the aqueous conversion of [Ti(C6H11NO4)(OH)2] (distorted octahedral, singlet, ligand bound by 1 alcohol O, 1 alcohol OH, 1 amine N and 1 carboxyl O, protonated at coordinated alcohol O) to [Ti(C6H10NO4)(OH)(H2O)] (octahedral, singlet, ligand bound by 2 alcohol O, 1 amine N and 1 carboxyl O) (balanced by liquid water; ligand, in any protonation state: bicinate) was studied in ωB97M-V/SMD//B3LYP-D4 with no outer waters (remark: not checked against measurements), where its standard Gibbs energy change at 25 °C equals 5.4 kJ/mol. Within rev-vdW-DF2, CCCHCCF* → CCCHCC* + F* on the Al-terminated θ-CuAl₂(001) surface is found to have a carbon-fluorine distance in the activated complex (bond being broken) of 1.57 Å, a magnitude of the imaginary frequency at the transition state in the rigid-slab approximation of 171 cm^-1, a net atomic Bader charges summed over the adsorbate in the transition state of -3.41 e and a ΔE_ZPE‡ for the forward reaction of -0.05 eV. The reaction SiMe2(NMe2)2 → C6H17N2Si* + H* (by C-H scission; SiMe2(NMe2)2 = bis(dimethylamino)dimethylsilane) on clean molybdenum (110) surface (1.12 nm² supercell, gas pressure 10 Pa) was studied in transition-state theory on optB88-vdW//r2SCAN+rVV10 (remark: r2SCAN+rVV10 missed its lab check on sticking probabilities; crowded by its periodic images; with estimated vibrations), where its Arrhenius activation energy E_a with the adsorbed state as initial state, T = 250 °C equals 0.19 eV and its log10 k_fwd (k_fwd in s⁻¹, adsorbed reactant) at 250 °C equals 11.4. Within RPBE//r2SCAN+rVV10, the reaction 1/2 H2(g) → H(surface) on W(110) surface carrying 14.2 adsorbed hydrogen atoms per nm², with no termination before adsorption (periodic surface cell, 0.85 nm² in area) (remark: r2SCAN+rVV10 missed its lab check) is found to have a cumulative average reaction energy up to this coverage, starting from zero of -0.58 eV and a mean ΔE_rxn from 10.6 nm⁻² up to this coverage of -0.51 eV. Within ωB97M-V without VV10//ωB97X-D3(BJ), gaseous AlMe(iBu) (name: isobutyl(methyl)aluminium) (remark: not checked against measurements) is found to have a static electronic polarizability (α_xx + α_yy + α_zz)/3 of 15.8 Å3. wurtzite-type Al₀.₇₅Sc₀.₂₅N with yttrium substituted on 8.33% of the cation sites ((0001) film, equibiaxial strain -1%, one SQS realization, cell contents Al₃₂Sc₁₂Y₄N₄₈) was studied in HSE06 on r2SCAN+rVV10 geometries (remark: this method missed its lab check), where its calculated E_gap (counting any defect levels) equals 4.58 eV. The [112̄]-oriented open step on the nitrogen-terminated (111) face of cubic titanium nitride (TiN) (space group Fm3̄m) (unreconstructed, one layer high, from the vicinal (153) surface with terraces 4.5 Å wide, lowest-energy edge termination in PBEsol at midway chemical potentials, whose least coordinated atom is N with 3 neighbours, with 1 fewer N atom per period than the crystal and its terraces would have, for the Ti atom with 5 neighbours within 2.53 Å) was studied in GGA-PBEsol, where its outward relaxation perpendicular to the vicinal surface relative to the bulk-terminated position equals -0.05 Å, its mean bond-length relaxation (d − d_bulk)/d_bulk equals -2.0 % and its centre of gravity of the occupied d states referenced to the Fermi energy equals -3.50 eV. Within PBEsol ΔSCF on r2SCAN+rVV10 geometries, a C atom (bonded to 3 H and C) of intact adsorbed EtOH on adsorbate-free Co(0001) (areal coverage of 1.19 per square nanometer) (remark: the hole is probably overscreened in this small cell) is found to have a C 1s binding energy (referenced to the Fermi level, calibrated to one measured line) of 284.95 eV. vacant O site in amorphous In–Ga–Zn oxide (In:Ga:Zn = 3:1:2) (E_F at CBM, ½O₂ as reference state, 168-atom structure no. 4) was studied in r²SCAN (remark: a learned potential made the glass; not checked against measurements; corrected for the glass's own relaxation), where its formation energy E^f[X^q] of the lowest-energy site, q = +2 equals 1.38 eV and its formation energy E^f[X^q] of the lowest-energy site, q = 0 equals 2.14 eV. Within HSE06 on r2SCAN geometries, an O atom (bonded to 1 In and 2 Ga; 3.64 Å from the defect) at interstitial H (charge +1; as a hydroxyl; nearest metals Ga at 2.5 Å, Ga at 2.5 Å, Zn at 2.6 Å, In at 2.9 Å and In at 3.2 Å) in a-InGaZnO₄ (low density, 4.75 g/cc) (remark: such values missed their lab check; a learned potential made the glass; the structure isn't a minimum in HSE06) is found to have a nuclear quadrupole coupling constant C_Q of ¹⁷O of 5.03 MHz. Within HSE06//r2SCAN+rVV10, initially bare bixbyite In2O3(111), after adsorbing 1.7 HBr per nm² (1.78 nm² cell) is found to have an E_HOMO of the slab's top half (vs. vacuum level) of -7.55 eV and a LUMO level of the upper half of the slab relative to vacuum of -4.72 eV. Within PBE0-D3(BJ), the gas-phase reaction Ru(EtCp)(dmpd) + H2O → Ru(dmpd)(OH) + EtCpH (dmpd: 2,4-dimethylpentadienyl) (remark: not checked against measurements; the saddle lies below the separated products; the barrier from the reactants' complex may be much higher) is found to have a single-step enthalpy of the transition state relative to separated reactants at 298 K of 163.2 kJ/mol and an entropy of activation at 298 K and 1 bar (elementary step, from separated reactants) of -153 J/(mol K).